FeTe₂ (iron ditelluride) (No. 205), (1 0 0) surface by r²SCAN+rVV10 → work function 4.66 eV
Sn2SbAs3 (I4/mmm), (101) surface by r²SCAN+rVV10 → work function 4.63 eV
kagome Fe₃Sn₂(101̄1) slab by r2SCAN meta-GGA → work function 4.58 eV
TaZn3 (Pm-3m), (221) surface by r2SCAN meta-GGA → work function 4.25 eV
Ta₂W₂B(1 5 1) slab (No. 63) by r2SCAN meta-GGA → work function 4.28 eV
TiAl3-type TaNi₃(1 1 0) slab, no spin by r2SCAN meta-GGA → work function 4.56 eV
tetragonal germanium monophosphide(1 0 0) slab by r2SCAN meta-GGA → work function 4.87 eV
NaFe2Rh3O8 (P4332), (100) surface by r²SCAN+U → work function 4.59 eV